Compound; Space group; Case; Method; Remark; Result
PtPdAg14; Amm2; neutral Pt-on-Ag antisite (site 2 of 7), 32-atom cell; HSE06 hybrid DFT; -; density of states within about 0.4 eV of the Fermi level 0.251 states/eV per atom
C14 Ni₃Nb₂Si; -; neutral Nb-on-Ni antisite, 36-atom cell; HSE06 hybrid DFT; -; density of states within about 0.4 eV of the Fermi level 0.814 states/eV per atom
Pt₃NaO₄; Pm-3n; C replacing O, 1 in 16; vdW-DF-cx; -; density of states within about 0.4 eV of the Fermi level 0.250 states/eV per atom
Sn₄Pb₂SSe₅; P1; I replacing Se (site 3 of 5), 1 in 10; DFT-LDA; -; substitution energy 0.40 eV
Ni₂ZrGe₃; I4/mmm; (101) slab, 7.7 Å film; SOGGA; -; density of states within about 0.2 eV of the Fermi level 0.664 states/eV per atom
beta-cristobalite SiO₂; I-42d; Pd replacing Si, 1 in 16; DFT (PBEsol); -; substitution energy 10.94 eV
MgBeZnTe3; P3m1; (11-20) surface, 8.5 Å film; r2SCAN meta-GGA; -; ionization potential 5.71 eV
IrBa₂O₄; I4/mmm; C replacing O (next to 1 Ir), 1 in 20; GAM; -; density of states within about 0.4 eV of the Fermi level 0.486 states/eV per atom
Ni₂PdTi₂; P4/mbm; -; EAM (force field); -; bulk modulus 123 GPa
Sn3Ge5Se5Te3; Cm; neutral Se vacancy (site 4 of 4), 32-atom cell, from the pure elements; DFT-LDA; doubtful: it includes the strain energy of another functional's geometry; formation energy 2.30 eV
SnInZr; Cmcm; (001) slab, 4.2 Å film; r2SCAN meta-GGA; -; "mean distance to the nearest neighbour 2.911 Å; distance between the film's outermost nuclei 2.458 Å; shortest distance between two atoms 2.807 Å"
RuPdCaGe₂; I-4m2; neutral Ca vacancy, 25-atom cell, from the pure elements; HSE06 hybrid DFT; doubtful: it includes the strain energy of another functional's geometry; formation energy 3.33 eV
hexagonal delafossite CuYO₂; -; Sb replacing Y, 1 in 8; DFT (PBEsol); -; substitution energy 6.54 eV
ordered Rb₀.₅K₂.₅P; P3m1; -; PET-OMAD-S (machine-learned potential); -; "elastic constant C44 5.31 GPa; Poisson's ratio (Hill average) 0.305; longitudinal speed of sound in a polycrystal 3.273 km/s; transverse speed of sound in a polycrystal 1.733 km/s; elastic Debye temperature 176.4 K"
γ2-Al₈Mn₅; -; Cr replacing Al (next to 9 Al and 3 Mn), 1 in 16; r2SCAN meta-GGA; doubtful: the cells may be in different spin or electronic states, so their differences needn't come from the stated change; substitution energy -1.09 eV
ZnPtBa; P6₃/mmc; neutral Zn-on-Pt antisite, 36-atom cell, from the pure elements; HSE06 hybrid DFT; doubtful: it includes the strain energy of another functional's geometry; formation energy 1.85 eV